crystal; symmetry; case; method; remark; result
TiN; Fm-3m; substrate-free layer, 0.64 nm thick, parallel to the (100) plane, 3-atomic-layer slab, ordered F adsorption on the top side at a coverage of 5.6 × 10¹⁴ atoms/cm²; r²SCAN; -; "vertical distance of fluorine above the slab's uppermost atom 1.79 Å; minimum distance between adsorbed F and its nearest Ti neighbor 1.79 Å"
ScAl3; Pm-3m; substrate-free layer, 1.89 nm thick, parallel to the (111) plane, 8-atomic-layer slab, ordered F adsorption on the top side at a coverage of 3.5 × 10¹⁴ atoms/cm²; r²SCAN; -; "vertical distance of fluorine above the slab's uppermost atom 1.26 Å; minimum distance between adsorbed F and its nearest Al neighbor 1.80 Å; minimum distance between adsorbed F and its nearest Sc neighbor 2.13 Å"
Rh; Fm-3m; substrate-free layer, 0.76 nm thick, parallel to the (100) plane, 4-atomic-layer slab, ordered F adsorption on the top side at a coverage of 6.9 × 10¹⁴ atoms/cm²; r²SCAN; magnetic here, unlike the bulk, perhaps spuriously; "vertical distance of fluorine above the slab's uppermost atom 1.54 Å; minimum distance between adsorbed F and its nearest Rh neighbor 2.08 Å"
RuAl; Pm-3m; free-standing 1.05 nm thick (110) film, 5 atomic layers, with 7.9 F atoms/nm² adsorbed in an ordered layer on the top face; r²SCAN; magnetic here, unlike the bulk, perhaps spuriously; "vertical distance of fluorine above the slab's uppermost atom 1.26 Å; minimum distance between adsorbed F and its nearest Al neighbor 1.96 Å"
AlNi; Pm-3m; substrate-free layer, 3.04 nm thick, parallel to the (110) plane, 15-atomic-layer slab, ordered F adsorption on the top side at a coverage of 8.6 × 10¹⁴ atoms/cm²; r²SCAN; -; "vertical distance of fluorine above the slab's uppermost atom 1.25 Å; minimum distance between adsorbed F and its nearest Al neighbor 1.90 Å"
Mo; Im-3m; substrate-free layer, 0.73 nm thick, parallel to the (111) plane, 8-atomic-layer slab, ordered F adsorption on the top side at a coverage of 5.8 × 10¹⁴ atoms/cm²; r²SCAN; -; "vertical distance of fluorine above the slab's uppermost atom 1.27 Å; minimum distance between adsorbed F and its nearest Mo neighbor 2.10 Å"
Ir; Fm-3m; free-standing 1.78 nm thick (111) film, 8 atomic layers, with 7.8 F atoms/nm² adsorbed in an ordered layer on the top face; r²SCAN; -; "vertical distance of fluorine above the slab's uppermost atom 1.93 Å; minimum distance between adsorbed F and its nearest Ir neighbor 1.93 Å"
CoSi2; Fm-3m; free-standing 1.13 nm thick (110) film, 6 atomic layers, with 5 F atoms/nm² adsorbed in an ordered layer on the top face; r²SCAN; -; "vertical distance of fluorine above the slab's uppermost atom 1.52 Å; minimum distance between adsorbed F and its nearest Si neighbor 1.64 Å"